{"formula": "La₂Pd₄GaSb₃", "sg": "P4̄m2, no. 115", "xc": "DFT-r2SCAN", "field gradient Vzz (La) [×10²¹ V/m²]": -3.25, "field gradient's asymmetry (La)": 0.72, "quadrupole coupling size (La) [MHz]": 16.2, "highest NQR line (La) [MHz]": 3.28, "field gradient Vzz (Ga) [×10²¹ V/m²]": -6.39, "field gradient's asymmetry (Ga)": 0.00}
{"formula": "Y₂IrPtSi₄", "sg": "Amm2, no. 38", "xc": "DFT-r2SCAN", "electrons per atom (filled shells, Y 4d)": 2.1, "band centre from the Fermi level (filled shells, Y 4d) [eV]": -2.75, "electrons per atom (filled shells, Ir 5d)": 8.1, "band centre from the Fermi level (filled shells, Ir 5d) [eV]": -3.65, "electrons per atom (filled shells, Pt 5d)": 8.9, "band centre from the Fermi level (filled shells, Pt 5d) [eV]": -4.78}
{"formula": "vanadium(III) metaphosphate", "sg": "Cc, no. 9", "xc": "r²SCAN+U shifted to the HSE06 gap", "refractive index at long wavelengths": 1.63, "electronic permittivity": 2.67, "refractive index at 589 nm": 1.65, "birefringence at long wavelengths": 0.019, "birefringence at 589 nm": 0.021, "Abbe number": 51}
{"formula": "MnAgZn₂", "sg": "P4/mmm, no. 123", "xc": "DFT-r2SCAN", "field gradient Vzz (Zn) [×10²¹ V/m²]": -0.92, "field gradient's asymmetry (Zn)": 0.00, "quadrupole coupling size (Zn) [MHz]": 2.71, "highest NQR line (Zn) [MHz]": 0.814}
{"formula": "CsLiBaBr₄", "sg": "P2₁/m, no. 11", "xc": "DFT-HSE06", "theoretical band gap [eV]": 5.40}
{"formula": "EuCuO2", "sg": "R-3m", "xc": "DFT-r2SCAN", "magnetisation [T]": 1.07, "spin polarisation at Fermi level [%]": 100}
{"formula": "Zr₂TiAuO", "sg": "P4/mmm, no. 123", "xc": "DFT-r2SCAN", "largest spin moment within a sphere [μB]": 0.80}
{"formula": "La₃Fe₈B₆", "sg": "Fmmm, no. 69", "xc": "DFT-r2SCAN", "mean Bader charge (La) [e]": 1.34, "mean Bader charge (Fe) [e]": 0.15, "mean Bader charge (B) [e]": -0.87}
{"formula": "Ti₂Pt₄Zn₃", "sg": "C2/m, no. 12", "xc": "DFT-r2SCAN", "field gradient Vzz (Ti) [×10²¹ V/m²]": 3.38, "field gradient's asymmetry (Ti)": 0.04, "quadrupole coupling size (Ti) [MHz]": 20.2, "highest NQR line (Ti) [MHz]": 4.33}
{"formula": "AgAuIn₂Se₄", "sg": "I4̄2m, no. 121", "xc": "r²SCAN+rVV10", "electrons per atom (filled shells, Ag 4d)": 9.8, "band centre from the Fermi level (filled shells, Ag 4d) [eV]": -3.62, "electrons per atom (filled shells, Au 5d)": 9.7, "band centre from the Fermi level (filled shells, Au 5d) [eV]": -3.25, "electrons per atom (filled shells, In 5s)": 1.0, "band centre from the Fermi level (filled shells, In 5s) [eV]": -6.56}
{"formula": "TaNbVRu", "sg": "P4mm, no. 99", "xc": "DFT-r2SCAN", "energy of formation [eV per atom]": -0.30}
{"formula": "La2NiCu", "sg": "Amm2", "xc": "DFT-r2SCAN", "absorption of a small sphere in water (400 to 700 nm) [μm²/μm³]": 19, "absorption of a small sphere in water (700 to 1350 nm) [μm²/μm³]": 5.5}
{"formula": "C₆H₁₄F₄HfN₂O₂", "sg": "C2/c, no. 15", "xc": "r²SCAN+rVV10", "field gradient Vzz (N) [×10²¹ V/m²]": -5.76, "field gradient's asymmetry (N)": 0.07, "quadrupole coupling size (N) [MHz]": 2.85, "highest NQR line (N) [MHz]": 2.19, "field gradient Vzz (Hf) [×10²¹ V/m²]": -16.1, "field gradient's asymmetry (Hf)": 0.00}
{"formula": "Li4Ca3Sn2N6", "sg": "C2/m", "xc": "DFT-r2SCAN", "mean Bader charge (Li) [e]": 0.86, "mean Bader charge (Ca) [e]": 1.48, "mean Bader charge (Sn) [e]": 1.73, "mean Bader charge (N) [e]": -1.89}
{"formula": "Na₂VBr₄", "sg": "Cmmm, no. 65", "xc": "r²SCAN+U+rVV10", "volume [Å³ per atom]": 27.4}
{"formula": "TlAlBr₄", "sg": "P2/c, no. 13", "xc": "r²SCAN+rVV10", "energy above hull [meV/atom]": 0.0, "cohesive energy [eV/atom]": 3.21, "density [g/cm³]": 4.60, "formation energy with spin-orbit coupling [eV/atom]": -1.175}
{"formula": "Ba3TiAs4", "sg": "Pnma", "xc": "DFT-HSE06", "theoretical least direct gap [eV]": 1.03, "theoretical band gap with spin-orbit coupling [eV]": 1.01}
{"formula": "cesium octahydrotriborate", "sg": "Cmcm, no. 63", "xc": "DFT-r2SCAN", "bulk modulus [GPa]": 11}
{"formula": "tin(II) chloride fluoride", "sg": "Pnma, no. 62", "xc": "r²SCAN+rVV10 shifted to the HSE06 gap", "onset of direct absorption at 1 per μm [eV]": 4.57, "theoretical onset above band gap [eV]": 0.33, "onset of direct absorption at 10 per μm [eV]": 4.73, "direct absorption at 589 nm [per μm]": 0.00, "efficiency of an ideal solar cell 0.5 μm thick by direct absorption [%]": 0.0}
{"formula": "Ti₁₃Fe₂", "sg": "P1̄, no. 2", "xc": "DFT-r2SCAN", "volume [Å³ per atom]": 16.3}
{"formula": "V₇S₁₂", "sg": "C2/m, no. 12", "xc": "r²SCAN+rVV10", "states at the Fermi level per eV per atom of its element (V 3d)": 0.70, "states at the Fermi level per eV per atom of its element (S 3p)": 0.078}
{"formula": "C₁₆H₁₄N₂O₃S", "sg": "P1̄, no. 2", "xc": "DFT-HSE06", "theoretical band gap [eV]": 3.50}
{"formula": "K₂NaP", "sg": "P6₃/mmc, no. 194", "xc": "r²SCAN+rVV10", "mean electron mass [electron masses]": 0.20}
{"formula": "Y₃Ir₃Zn", "sg": "Cmcm, no. 63", "xc": "DFT-r2SCAN", "unscreened plasma energy of free electrons [eV]": 2.85, "least unscreened plasma energy over polarisations [eV]": 2.33, "lowest plasmon [eV]": 12.68, "plasmonic quality −ε1/ε2 at 633 nm": 0.09, "sunlight absorbed by an opaque piece [%]": 44, "daylight through a 10 nm film [%]": 27}
{"formula": "Pd9InBi2", "sg": "P4/mmm", "xc": "DFT-r2SCAN", "nearest neighbours (Pd–In) [Å]": 2.82, "nearest neighbours (Pd–Pd) [Å]": 2.82, "nearest neighbours (Pd–Bi) [Å]": 2.86}
{"formula": "V5GaB2", "sg": "I4/mcm", "xc": "DFT-r2SCAN", "resistivity times mean free path along worst axis [×10⁻¹⁶ Ω m²]": 24.7}
{"formula": "CsPuWO₆", "sg": "Imma, no. 74", "xc": "r²SCAN shifted to the HSE06 gap", "refractive index at 589 nm (along a)": 2.25, "refractive index at 589 nm (along b)": 2.46, "refractive index at 589 nm (along c)": 2.31}
{"formula": "CoF3", "sg": "C2/c", "xc": "GW (G₀W₀@r²SCAN)", "theoretical least direct gap [eV]": 2.76, "theoretical band gap with spin-orbit coupling [eV]": 2.69, "quasiparticle weight at valence top": 0.60, "quasiparticle weight at conduction bottom": 0.58}
{"formula": "Sc₄AsTe₃", "sg": "I4/mmm, no. 139", "xc": "DFT-r2SCAN", "colour CIELAB (L*)": 58, "colour CIELAB (a*)": -4, "colour CIELAB (b*)": -7, "colour CIELAB (C*)": 8}
{"formula": "FeCo₃", "sg": "C2/m, no. 12", "xc": "DFT-r2SCAN", "elastic constant (C46) [GPa]": 0.4}
{"formula": "In₄SnTe₅", "sg": "I4/mmm, no. 139", "xc": "r²SCAN+rVV10", "wavelength (dip in reflectance) [nm]": 740, "reflectance (dip in reflectance) [%]": 31}
{"formula": "Cs₂PdF₆", "sg": "Fm3̄m, no. 225", "xc": "DFT-r2SCAN", "nearest neighbours (Pd–F) [Å]": 1.92, "nearest neighbours (Cs–F) [Å]": 3.20}